First-principles data

SevenNet-0 (machine-learned potential) gives a neutral Ge vacancy in Nb5Ge (Cmmm) (24-atom cell, Ge-rich) (remark: doubtful: it relaxed to a cell whose proportions differ from the given one's by over 8%) a ΔEf of 2.78 eV. DFT-PBEsol gives a neutral vacancy on the Ni sublattice (4-fold site) in Ni3PtZr2Si4 (P-4m2) (40-atom cell, from the pure elements) a ΔEf of 1.42 eV. DFT-r2SCAN gives neutral Mg on the Si site in CuY3Mg3Si2 (P-62m) (27-atom cell, from the pure elements) a ΔEf of 2.65 eV. HSE06+D3(BJ) predicts that a neutral vacancy on the Se sublattice (site 1 of 2) in ordered PtSSe0.5Te0.5 (P3m1) (36-atom cell, from the pure elements) (remark: doubtful: it includes the strain energy of another functional's geometry) has a ΔEf of 2.47 eV. MACE-MPA-0 (machine-learned potential) gives a neutral vacancy on the Pd sublattice (4-fold site) in AuPd2AgO4 (P2/m) (24-atom cell, from the pure elements) a ΔEf of 1.91 eV. DFT-HSE06 predicts that a neutral vacancy on the Sn sublattice in SnGe6 (P-1) (28-atom cell, Ge-rich) (remark: doubtful: it includes the strain energy of another functional's geometry) has a ΔEf of 2.81 eV. PET-OMAD-S (machine-learned potential) predicts that a neutral Nb vacancy (site 4 of 4) in Ta4Nb4AsP7 (Cm) (32-atom cell, from the pure elements) has a ΔEf of 3.84 eV. DFT-r2SCAN gives a neutral vacancy on the Hf sublattice in InPd2Hf (P4/mmm) (32-atom cell, from the pure elements) a ΔEf of 2.61 eV. DFT-r2SCAN predicts that a neutral Se vacancy in a sheet of Hf3Se2 (20-atom cell, Hf-rich) has a ΔEf of 1.27 eV. PET-OMat-S+D3(BJ) (machine-learned potential) gives neutral Se on the S site (site 2 of 2) in ordered MoS0.5Se1.25Te0.25 (Pm) (24-atom cell, from the pure elements) a ΔEf of 0.46 eV. DFT-HSE06 predicts that a neutral Ca interstitial in CaMn2NAs (Cmcm) (30-atom cell, from the pure elements) (remark: doubtful: it includes the strain energy of another functional's geometry) has a ΔEf of 5.69 eV. MS-PBEl predicts that a neutral vacancy on the Sn sublattice (8-fold site) in Sn5AgSr2 (I4mm) (32-atom cell, from the pure elements) (remark: doubtful: it includes the strain energy of another functional's geometry) has a ΔEf of 0.80 eV. DFT (LDA) gives a neutral vacancy on the Ru sublattice in RuMnYC2 (I-4m2) (25-atom cell, from the pure elements) (remark: doubtful: it includes the strain energy of another functional's geometry) a ΔEf of 1.89 eV. DFT-HSE06 gives a neutral vacancy on the Ag sublattice in Ag3Pd2Mg3 (P-62m) (24-atom cell, from the pure elements) (remark: doubtful: it includes the strain energy of another functional's geometry) a ΔEf of 0.91 eV. DFT-PBEsol predicts that neutral Y on the Pd site (site 4 of 5) in Pd12TaY3 (P4/mmm) (32-atom cell, from the pure elements) has a ΔEf of 1.37 eV. DFT-r2SCAN predicts that neutral Pt on the Mn site in PtMnBaO6 (P312) (54-atom cell, from the pure elements) has a ΔEf of 4.24 eV. DFT-r2SCAN gives a neutral vacancy on the Sc sublattice in FeScSi (P4/nmm) (24-atom cell, from the pure elements) a ΔEf of 3.51 eV. DFT-PBEsol gives a neutral vacancy on the Ti sublattice (site 1 of 2) in NbTi2HfN4 (P4mm) (32-atom cell, from the pure elements) (remark: doubtful) a ΔEf of 3.12 eV. mBEEF gives a neutral vacancy on the Al sublattice (site 4 of 4) in Al4Ga2InN7 (R3m) (42-atom cell, from the pure elements) (remark: doubtful: it includes the strain energy of another functional's geometry) a ΔEf of 9.00 eV. PET-OMat-S (machine-learned potential) gives a neutral vacancy on the Te sublattice in Pd7MgTe2 (I4/mmm) (30-atom cell, from the pure elements) a ΔEf of 2.27 eV. DFT-HSE06 predicts that a neutral Pt-on-Ga antisite in CaScPt2Ga2 (P-3m1) (36-atom cell, from the pure elements) (remark: doubtful: it includes the strain energy of another functional's geometry) has a ΔEf of 0.42 eV. r2SCAN+rVV10 predicts that neutral Al on the Fe site in Al5Fe (I4/mcm) (24-atom cell, Al-rich) has a ΔEf of 0.70 eV. PET-OMat-S (machine-learned potential) gives a neutral Sc vacancy in Sc3Pd2Al3Si (P31m) (54-atom cell, from the pure elements) a ΔEf of 2.67 eV. PET-OMAD-S (machine-learned potential) predicts that a neutral vacancy on the Ag sublattice (site 2 of 4) in SnGa2Ag9 (P4/mmm) (24-atom cell, from the pure elements) has a ΔEf of 0.65 eV. PET-OMAD-S (machine-learned potential) predicts that a neutral Sn vacancy (site 3 of 8) in Sn8Ge2S9Se (P1) (40-atom cell, from the pure elements) has a ΔEf of 0.45 eV. r2SCAN+rVV10 gives a neutral C interstitial in alpha-MoB2 (P6/mmm) (24-atom cell, Mo-rich) (remark: doubtful: it includes the strain energy of another functional's geometry) a ΔEf of 4.57 eV. DFT (LDA) gives a neutral vacancy on the Si sublattice (site 4 of 4) in NbSi4C5 (P3m1) (70-atom cell, from the pure elements) (remark: doubtful: it includes the strain energy of another functional's geometry) a ΔEf of 7.67 eV. DFT-HSE06 gives a neutral Mg-on-Rh antisite (8-fold site) in Mg5Rh6Bi (C2/m) (36-atom cell, from the pure elements) (remark: doubtful: it includes the strain energy of another functional's geometry) a ΔEf of 0.70 eV. N12 predicts that a neutral Sb-on-In antisite (4-fold site) in AgIn4SbSe8 (R3m) (28-atom cell, from the pure elements) (remark: doubtful: it includes the strain energy of another functional's geometry) has a ΔEf of 0.75 eV. r2SCAN+rVV10+SOC gives a neutral vacancy on the Cs sublattice (17-fold site) in CsSiTe3 (Cc) (40-atom cell, from the pure elements) (remark: doubtful: it includes the strain energy of another functional's geometry) a ΔEf of 3.50 eV. DFT-HSE06 predicts that a neutral N interstitial in BaPd2Bi3 (R-3m) (24-atom cell, from the pure elements) (remark: doubtful: it includes the strain energy of another functional's geometry) has a ΔEf of 3.94 eV. DFT-r2SCAN predicts that a neutral Cu-on-Zn antisite (5-fold site) in Ca2Cu4Zn3Al (P-4m2) (30-atom cell, from the pure elements) has a ΔEf of 0.41 eV.